DFT results

With PET-OMat-S (machine-learned potential), we obtain for Ge3 S3 Se1 Sn3 Te2 (space group #8) a volume of 26.6 Å³ per atom.

With DFT (PBEsol), we obtain for the (110) Ir1 Mo1 Ta1 Ti1 surface (space group #216) (d_slab = 4.4 Å) a surface energy of 2.77 J/m².

With DFT (PBEsol), we obtain for a neutral Ga antisite on the P site (Ga_P) (site 1 of 4) in As1 Ga7 In1 P7 (space group #8) (32 atoms per supercell) a computed widest gap near the Fermi level of 0.852 eV and a computed gap between filled and empty levels of 0.000 eV.

Calculations on Pb3 Se2 Sn1 Te2 (space group #42) with r2SCAN meta-GGA (remark: doubtful: the gap is so narrow that the bands may be inverted) yield a mean electron effective mass of 0.19 electron masses.